Calculated properties

Within HSE06, a complex of a Sn atom occupying a Hf lattice site and a N interstitial in baddeleyite-type hafnium dioxide (charge +2, spin 1/2, about C1 symmetry, nucleus: O with 1 N at 1.37 Å and 3 Hf at 2.24 to 2.41 Å, 1.37 Å from the atom with the most spin) is found to have a net p spin on the atom (in its PAW sphere) of 0.076 electrons.

A complex of a Hf atom occupying an Al lattice site and an O atom occupying a N lattice site in 2H-aluminium nitride (charge -1, spin 1/2, about Cs symmetry, nucleus: N with 4 Al at 1.88 to 1.92 Å, 3.53 Å from the atom with the most spin, mean of 2 alike) was studied in HSE06, where its net p spin on the atom (in its PAW sphere) equals 0.013 electrons.

Mg on Al's site next to Mg on Al's site in θ-Al2O3 [C2/m] (charge 0, spin 1, on the Al site with 6 O at a mean 1.93 Å and the Al site with 6 O at a mean 1.93 Å, about Ci symmetry, nucleus: O with 2 Al at 1.71 to 1.73 Å and 1 Mg at 1.96 Å, 2.85 Å from the atom with the most spin, mean of 2 alike) was studied in HSE06, where its net p spin on the atom (in its PAW sphere) equals 0.024 electrons.

Sc on Ga's site next to interstitial N in wurtzite GaN [P63mc] (charge +1, spin 1, about Cs symmetry, nucleus: N with 1 N at 1.26 Å, 1 Ga at 1.93 Å and 1 Sc at 2.12 Å, part of the defect and with the most spin) was studied in HSE06, where its net p spin on the atom (in its PAW sphere) equals 0.568 electrons.

Within HSE06, a complex of a C atom occupying an O lattice site and a C atom occupying an O lattice site in beta-gallia [C2/m] (charge +1, spin 1/2, on the O site with 3 Ga at a mean 1.91 Å and the O site with 3 Ga at a mean 1.91 Å, about Ci symmetry, nucleus: O with 4 Ga at 1.90 to 2.11 Å, 3.18 Å from the atom with the most spin, mean of 2 alike) is found to have a net p spin on the atom (in its PAW sphere) of 0.011 electrons.

Within HSE06, a complex of a Mg atom occupying an In lattice site and a Ti atom occupying an In lattice site in cubic indium sesquioxide (charge +1, spin 1/2, on the In site with 6 O at a mean 2.18 Å and the In site with 6 O at a mean 2.19 Å, about C1 symmetry, nucleus: O with 1 Ti at 1.93 Å, 1 In at 2.36 Å and 1 Mg at 2.48 Å, with the most spin) (remark: a lower, rearranged state exists) is found to have a net p spin on the atom (in its PAW sphere) of 0.549 electrons.

Within HSE06, a complex of a Si-on-Hf antisite defect and a vacant Hf site in hafnon (hafnium(IV) silicate) (charge 0, spin 1, about C1 symmetry, nucleus: O with 1 Si at 1.70 Å and 1 Hf at 2.38 Å, 3.08 Å from the atom with the most spin) is found to have a net p spin on the atom (in its PAW sphere) of 0.697 electrons.

C on O's site next to Ca on Zr's site in monoclinic ZrO2 [P21/c] (charge -1, spin 1/2, on the O site with 3 Zr at a mean 2.09 Å, about C1 symmetry, nucleus: O with 3 Zr at 2.06 to 2.10 Å, 2.77 Å from the atom with the most spin) was studied in HSE06, where its net p spin on the atom (in its PAW sphere) equals 0.021 electrons.

Within HSE06, a complex of a N atom occupying an O lattice site and a N atom occupying an O lattice site in rutile germanium oxide [P42/mnm] (charge -1, spin 1/2, about C1 symmetry, nucleus: N with 3 Ge at 1.90 to 1.92 Å, part of the defect and with the most spin) is found to have a net p spin on the atom (in its PAW sphere) of 0.558 electrons.

Within HSE06, N on O's site next to a vacancy of Mg in MgO [Fm-3m] (charge +1, spin 1, about Cs symmetry, nucleus: N with 1 O at 1.30 Å and 1 Mg at 2.17 Å, part of the defect and with the most spin) is found to have a net p spin on the atom (in its PAW sphere) of 0.977 electrons.

Within HSE06, a complex of an Al atom occupying a Zr lattice site and a Ti atom occupying a Hf lattice site in ordered Hf0.5Zr0.5O2 [Pc] (polar orthorhombic phase, Hf and Zr in alternate (001) planes, charge 0, spin 1/2, about C1 symmetry, nucleus: O with 1 Al at 1.97 Å, 1 Hf at 2.31 Å and 1 Zr at 2.46 Å, with the most spin) (remark: a lower, rearranged state exists) is found to have a net p spin on the atom (in its PAW sphere) of 0.681 electrons.

Within HSE06, interstitial Rh in β-Si3N4 [P63/m] (charge 0, spin 1/2, about C1 symmetry, nucleus: N with 3 Si at 1.74 to 1.76 Å and 1 Rh at 2.43 Å, 2.43 Å from the atom with the most spin) is found to have a net p spin on the atom (in its PAW sphere) of 0.009 electrons.

A complex of a Hf atom occupying an Y lattice site and a H interstitial in bixbyite yttrium(III) oxide (charge +1, spin 1/2, on the Y site with 6 O at a mean 2.28 Å, about C1 symmetry, nucleus: O with 4 Y at 2.24 to 2.32 Å and 1 H at 2.55 Å, 2.55 Å from the atom with the most spin) was studied in HSE06 (remark: this charge is never the stable one), where its net p spin on the atom (in its PAW sphere) equals 0.039 electrons.

Within HSE06, Ir on Ti's site in tetragonal SrTiO3 [I4/mcm] (charge 0, spin 1/2, about C1 symmetry, nucleus: O with 1 Ir at 1.95 Å, 1 Ti at 2.00 Å and 3 Sr at 2.65 to 2.77 Å, 1.95 Å from the atom with the most spin) (remark: some of the distortion may be the host's own) is found to have a net p spin on the atom (in its PAW sphere) of 0.070 electrons.